With PBEsol, we obtain for Ag2KO4Rb (Amm2, orthorhombic) a B_0 of 31 GPa.

With PET-OMAD-S (machine-learned potential), we obtain for ordered Sr0.25Ca0.75S (P4/mmm, tetragonal) a B_0 of 57 GPa.

Calculations on Pb2CaBiBr2Cl (P4/mmm) with HISS yield a B_0 of 33 GPa.

With PET-MAD-S 1.6 (machine-learned potential), we obtain for F6InNaSi (P312, trigonal) a B_0 of 29 GPa.

With LDA, we obtain for CuGa3As2Se2 (P-4m2) a B_0 of 76 GPa.

With PBEsol, we obtain for Ga5Ti3 (Pmmm, orthorhombic) a B_0 of 118 GPa.

With B3LYP, we obtain for AlGa4InP4Sb2 (C2, monoclinic) a B_0 of 62 GPa.

Calculations on Ba2Ga3Si (P6/mmm, hexagonal) with PBEsol yield a B_0 of 47 GPa.